DFT results

Co3Mn5 (Cmmm, no. 65) by r²SCAN -> bulk modulus K 145 GPa
Hf8C2N3 (C2/m, no. 12) by r²SCAN -> bulk modulus K 201 GPa